Simulation summary

- TaV2Mn3 in P4/mmm, tetragonal, neutral antisite vanadium on the manganese sublattice (next to 6 Mn and 8 V), 24-atom supercell: DFT (PBEsol) mean density of states in a window of roughly ±0.4 eV centred on EF 0.572 states/eV per atom